First-principles data

Within ωB97M-V//r²SCAN+rVV10, H2S adsorbed on fluorinated rutile GeO2(110), with 5.6 terminal F and 5.6 bridging F per nm² (coverage 0.93 per nm², intact) (remark: not checked against measurements; depends on the slab's thickness) is found to have an adsorption energy E_ads (negative = exothermic) of -0.24 eV.
octafluorocyclobutane adsorbed on hydroxylated wurtzite ZnO(10-10), with 3.0 terminal OH, 3.0 bridging OH and 3.0 H2O per nm² (coverage 0.75 per nm², intact) was studied in rev-vdW-DF2//r²SCAN+rVV10 (remark: not checked against measurements), where its adsorption energy E_ads (negative = exothermic) equals -0.36 eV.
Within RPBE-D3//r²SCAN+rVV10, GeH4/monolayer MoS2, freestanding (coverage 0.72 per nm², intact) (remark: not checked against measurements) is found to have an adsorption energy E_ads (negative = exothermic) of -0.22 eV.
SiCl3I adsorbed on Si-terminated TiSi(210) (axes b < c < a) was studied in optB88-vdW//rev-vdW-DF2 (remark: the same calculation in rev-vdW-DF2 missed its lab check), where its E_ads (negative if bound) equals -0.93 eV and its formation energy ΔEf with respect to gaseous HCl, SiH4, HI and H2 equals -4.03 eV.